Calculated properties

Within r²SCAN+SOC, InAl2NP2 (space group I-4m2) is found to have a formation energy of -0.6 eV atom⁻¹.
The neutral palladium vacancy (V_Pd) (site 2 of 5) in Nb-Pd-Al compound NbPd14Al (space group P4/mmm, #123) (supercell size: 32 atoms, reference: pure elements) was studied in GGA-PBEsol, where its E_form equals 1.5 eV.
Within DFT-LDA, a (010) slab of Ge3SSeTe (space group Cm, #8) (7.9 Å slab) (remark: doubtful: it includes the strain energy of another functional's geometry) is found to have an E_surf of 0.4 J m⁻².
Within r²SCAN+SOC, a neutral silver-on-copper antisite (Ag_Cu) (12-fold site) in Ag-Cu compound Ag2Cu (space group P-3m1, #164) (simulation box of 36 atoms) is found to have an electronic DOS in a window of about ±0.4 eV centered on the Fermi energy of 0.268 states/eV per atom.
Within HSE, ruthenium on the germanium site (Ru_Ge) in magnesium orthogermanate (space group I41/amd, #141) (1 of 4 replaced) is found to have a unit-cell parameter a of 5.865 Å, a c-axis lattice parameter of 8.297 Å, a ⟨d⟩ from the doped site to its 4 NNs of 1.891 Å and a relative change in mean atomic volume of 1.953 %.
The neutral indium vacancy (V_In) (site 1 of 5) in In5AlAs2Sb4 (space group P1, #1) (supercell size: 36 atoms, reference: pure elements) was studied in GGA-PBEsol (remark: doubtful), where its E_form equals 2.7 eV.
TaRu3Co2Al4 (space group Amm2) was studied in r²SCAN, where its net magnetic moment μ equals 0.0 μB/atom.
Within r²SCAN+D3(BJ), bismuth on the tungsten site (Bi_W) (next to 1 S and 5 Se) in TaW3S3Se5 (space group P1, #1) (1 of 6 replaced) is found to have a unit-cell parameter a of 3.387 Å, a unit-cell parameter b of 5.879 Å, a c-axis lattice parameter of 12.99 Å, a ⟨d⟩ from the doped site to its 6 NNs of 2.725 Å and a relative change in mean atomic volume of 5.066 %.